{"compound": "PdTa5", "space_group": "Cmmm, No. 65", "method": "r2SCAN meta-GGA", "density of states N(E) averaged over approximately E_F ± 0.4 eV [states/eV per atom]": 0.859}
{"compound": "Ta4Nb3C7", "space_group": "R-3m", "system": "Ge substituting for C (site 2 of 4), 14.3% Ge", "method": "r2SCAN+SOC", "density of states N(E) averaged over approximately E_F ± 0.4 eV [states/eV per atom]": 0.398}
{"compound": "Hf2Ge", "space_group": "I4/mcm, No. 140", "method": "HSEsol", "density of states N(E) averaged over approximately E_F ± 0.4 eV [states/eV per atom]": 0.300}
{"compound": "AgPd2Sc", "space_group": "P4/mmm, No. 123", "system": "neutral V(Sc), supercell of 32 atoms", "method": "r2SCAN+D3(BJ)", "density of states N(E) averaged over approximately E_F ± 0.4 eV [states/eV per atom]": 0.158}
{"compound": "Ni2CaO5", "space_group": "Pmmn, No. 59", "system": "Pt(Ni), 1-in-8 replacement", "method": "HSE06 hybrid DFT", "density of states N(E) averaged over approximately E_F ± 0.4 eV [states/eV per atom]": 0.009, "net spin magnetic moment per cell [μ_B]": 6, "maximum site-projected spin moment [μ_B]": 0.894}
{"compound": "La9In3C2", "space_group": "P-3m1", "system": "neutral In vacancy (site 2 of 2), 28-atom cell", "method": "HSE12s", "density of states N(E) averaged over approximately E_F ± 0.4 eV [states/eV per atom]": 0.731}
{"compound": "Al4Pt3IrY2", "space_group": "P-4m2, No. 115", "system": "neutral V(Y), supercell of 40 atoms", "method": "DFT-LDA", "density of states N(E) averaged over approximately E_F ± 0.4 eV [states/eV per atom]": 0.541}
{"compound": "TaTiHf2N", "space_group": "P4/mmm, No. 123", "method": "DFT (PBEsol)", "density of states N(E) averaged over approximately E_F ± 0.4 eV [states/eV per atom]": 0.744}
{"compound": "SnIn5Sr3Ba2", "space_group": "P-6m2, No. 187", "system": "neutral Sn(In) (10-fold site), supercell of 33 atoms", "method": "DFT (PBEsol)", "density of states N(E) averaged over approximately E_F ± 0.4 eV [states/eV per atom]": 0.452}
{"compound": "Ti2CGe", "space_group": "R-3m", "method": "HSE06 hybrid DFT", "density of states N(E) averaged over approximately E_F ± 0.4 eV [states/eV per atom]": 0.422}
{"compound": "IrLa3O7", "space_group": "Cmcm, No. 63", "method": "vdW-DF-cx", "density of states N(E) averaged over approximately E_F ± 0.4 eV [states/eV per atom]": 0.433, "electron spin polarization in an energy window around E_F [%]": -29.94, "maximum site-projected spin moment [μ_B]": 0.930}
{"compound": "IrLi2Br4Cl2", "space_group": "P-1, No. 2", "method": "optPBE-vdW", "density of states N(E) averaged over approximately E_F ± 0.4 eV [states/eV per atom]": 0.692, "mixing energy relative to Li2IrCl6 and Li2IrBr6 in the R-3 structure [meV/atom]": -0.298}
{"compound": "Nb2C (diniobium carbide)", "space_group": "P-3m1, No. 164", "system": "Au(Nb), 1-in-18 replacement", "method": "HSE06 hybrid DFT", "density of states N(E) averaged over approximately E_F ± 0.4 eV [states/eV per atom]": 0.265}
{"compound": "Ba2AuIn4Ge3", "space_group": "C222", "system": "Bi substituting for Ge (4-fold site), 1 in 9", "method": "HSE06 hybrid DFT", "density of states N(E) averaged over approximately E_F ± 0.4 eV [states/eV per atom]": 0.325}
{"compound": "2H-NbS2", "space_group": "P63/mmc", "system": "Ru substituting for Nb, 1 in 8", "method": "r2SCAN+rVV10", "density of states N(E) averaged over approximately E_F ± 0.4 eV [states/eV per atom]": 0.416}
{"compound": "In2Y6O", "space_group": "Fm-3m, No. 225", "system": "neutral O(i), supercell of 36 atoms", "method": "DFT (PBEsol)", "density of states N(E) averaged over approximately E_F ± 0.4 eV [states/eV per atom]": 0.793}
{"compound": "TaNbW2Co8", "space_group": "P3m1", "method": "rev-vdW-DF2", "density of states N(E) averaged over approximately E_F ± 0.4 eV [states/eV per atom]": 1.497}
{"compound": "BaPd4B", "space_group": "Pnma", "system": "Pt substituting for Pd (11-fold site), 1 in 16", "method": "HSE06 hybrid DFT", "density of states N(E) averaged over approximately E_F ± 0.4 eV [states/eV per atom]": 0.229}
{"compound": "ordered NpAs0.5P0.5", "space_group": "P4/mmm, No. 123", "method": "OFR2", "density of states N(E) averaged over approximately E_F ± 0.4 eV [states/eV per atom]": 1.709, "electron spin polarization in an energy window around E_F [%]": 86.53, "maximum site-projected spin moment [μ_B]": 3.785}
{"compound": "TiTe (titanium monotelluride)", "space_group": "P4/nmm, No. 129", "system": "neutral N(i), supercell of 32 atoms", "method": "DFT-LDA", "density of states N(E) averaged over approximately E_F ± 0.4 eV [states/eV per atom]": 0.760}
{"compound": "Ga3Au4La2Si", "space_group": "C222, No. 21", "system": "In(Au) (site 1 of 3), 1-in-12 replacement", "method": "r2SCAN+D4+SOC", "density of states N(E) averaged over approximately E_F ± 0.4 eV [states/eV per atom]": 0.423}
{"compound": "AlIn2N2P", "space_group": "Pm, No. 6", "system": "Si(P) (next to 4 In), 1-in-4 replacement", "method": "DFT-LDA", "density of states N(E) averaged over approximately E_F ± 0.4 eV [states/eV per atom]": 0.089}
{"compound": "CaNiN", "space_group": "P42/mmc", "system": "Pd substituting for Ni, 25% Pd", "method": "vdW-DF-cx", "density of states N(E) averaged over approximately E_F ± 0.4 eV [states/eV per atom]": 0.483}
{"compound": "NiPd4Fe3", "space_group": "C2/m, No. 12", "system": "Co(Pd), 1-in-16 replacement", "method": "r2SCAN meta-GGA", "density of states N(E) averaged over approximately E_F ± 0.4 eV [states/eV per atom]": 0.635, "electron spin polarization in an energy window around E_F [%]": -60.92, "net spin magnetic moment per cell [μ_B]": 48.59, "maximum site-projected spin moment [μ_B]": 3.457}
{"compound": "VUC2", "space_group": "Pnma, No. 62", "method": "PBEsol+SOC", "density of states N(E) averaged over approximately E_F ± 0.4 eV [states/eV per atom]": 1.056}
{"compound": "NiV2Si2", "space_group": "C2/m, No. 12", "system": "Fe(Ni), 1-in-6 replacement", "method": "DFT (PBEsol)", "density of states N(E) averaged over approximately E_F ± 0.4 eV [states/eV per atom]": 0.720}
{"compound": "PdTiGe", "space_group": "P31m, No. 157", "method": "BEEF-vdW", "density of states N(E) averaged over approximately E_F ± 0.4 eV [states/eV per atom]": 0.663}
{"compound": "AgPd2Se4", "space_group": "I4_1/amd, No. 141", "method": "v2-sregTM", "density of states N(E) averaged over approximately E_F ± 0.4 eV [states/eV per atom]": 0.488}
{"compound": "Zn8Ag4La", "space_group": "C2/m, No. 12", "system": "neutral V(Zn) (site 4 of 4), supercell of 26 atoms", "method": "r2SCAN meta-GGA", "density of states N(E) averaged over approximately E_F ± 0.4 eV [states/eV per atom]": 0.393}
{"compound": "kagome iron germanide", "system": "Cr(Fe), 1-in-18 replacement", "method": "HSE12", "density of states N(E) averaged over approximately E_F ± 0.4 eV [states/eV per atom]": 0.274, "electron spin polarization in an energy window around E_F [%]": 11.88, "maximum site-projected spin moment [μ_B]": 2.852}
{"compound": "Ni4Ti3", "space_group": "R-3, No. 148", "system": "Li(Ti), 1-in-12 replacement", "method": "HISS", "density of states N(E) averaged over approximately E_F ± 0.4 eV [states/eV per atom]": 0.492}
{"compound": "Mg15Si", "space_group": "P-6m2, No. 187", "system": "neutral V(Mg) (site 4 of 5), supercell of 48 atoms", "method": "HSE06 hybrid DFT", "density of states N(E) averaged over approximately E_F ± 0.4 eV [states/eV per atom]": 0.345}